{"formula": "tetragonal Cd2HgZnS4", "sg": "P-4m2", "xc": "PBEsol", "elastic constant C13 [GPa]": 57.69, "elastic constant C33 [GPa]": 82.45, "elastic constant C44 [GPa]": 28.59, "Poisson's ratio (Hill average)": 0.360, "longitudinal speed of sound in a polycrystal [km/s]": 4.080, "transverse speed of sound in a polycrystal [km/s]": 1.907}
{"formula": "orthorhombic TlInZnSiTe4", "sg": "I222", "xc": "r2SCAN", "formation energy [eV/atom]": -0.31}
{"formula": "tetragonal Cs2CoClF5", "sg": "I4mm", "xc": "LDA+U", "largest spin moment on one atom [μB]": 3.399}
{"formula": "tetragonal YFe2Ga2C", "sg": "P4/mmm", "case": "-3% biaxial strain in the (001) plane", "xc": "PET-OMat-S (machine-learned potential)", "remark": "without LO-TO splitting", "highest zone-center phonon [cm-1]": 636}